DFT results

| Crystal | Space group | Functional | Remark | Highest optical phonon frequency at Γ [cm⁻¹] |
|---|---|---|---|---|
| Pt7Al | Fm-3m | SG4 | without LO-TO splitting | 216 |
| MnCu3Te4 | P-43m | PET-OMat-S (machine-learned potential) | without LO-TO splitting | 218 |
| W5Al | C2/m | PET-OMat-S (machine-learned potential) | without LO-TO splitting | 314 |
| ZnSnO2 | Pmmn | SevenNet-0 (machine-learned potential) | without LO-TO splitting | 447 |
| SiI3At | Pmn21 | PET-MAD-S 1.6+D3(BJ) (machine-learned potential) | without LO-TO splitting | 401 |
| MoNbS4 | Pmmn | rVV10 | without LO-TO splitting | 398 |
| Y4PdNi2Zn | R-3m | MACE-MPA-0 (machine-learned potential) | without LO-TO splitting | 143 |
| H5PCl2 | Imm2 | SevenNet-l3i5+D3(BJ) (machine-learned potential) | without LO-TO splitting | 2544 |
| nickel digermanide | Fm-3m | LDA | without LO-TO splitting | 206 |
| HgZn3Se4 | I-42m | r2SCAN | without LO-TO splitting | 226 |
| K2PbBr6 | I4/m | PET-OMat-S+D3(BJ) (machine-learned potential) | without LO-TO splitting | 167 |
| K2HgSiSe4 | I-42m | PBEsol | without LO-TO splitting | 390 |
| Ga4P2AsSb | P3m1 | SevenNet-l3i5 (machine-learned potential) | without LO-TO splitting | 331 |
| MnAu2Ga | Fm-3m | PBEsol | without LO-TO splitting | 172 |
| RuMo2Si2 | C2/m | PET-OMat-S (machine-learned potential) | without LO-TO splitting | 469 |
| Ba2NiO3F | P4/nmm | PBEsol | without LO-TO splitting | 511 |